{"formula": "ordered CdSn₀.₂₅Ge₀.₇₅As₂", "sg": "C2, #5", "xc": "optB86b-vdW", "remark": "doubtful: it includes the strain energy of another functional's geometry", "mixing energy relative to CdSnAs₂ and CdGeAs₂ in the I-42d structure [meV/atom]": 3.712}